Calculated properties

Compound & Case & Functional & Remark & ΔE relative to the AbbA BcA configuration [meV per unit cell] & Interlayer separation measured between the facing planes of atoms [angstrom] & Electrostatic potential jump from the vacuum below to the vacuum above [mV] \\
\hline
a bilayer of PtSSe (S-Pt-Se from the bottom) on GaS with its upper layer shifted 7/12 of the cell's long diagonal from AbbA AbC stacking & sites lettered from the bottom, anions in capitals, strained to a common lattice, AbbA BcA is at 1/3 & r2SCAN+rVV10 & not checked against measurements & 12.19 & 3.122 & 611.5 \\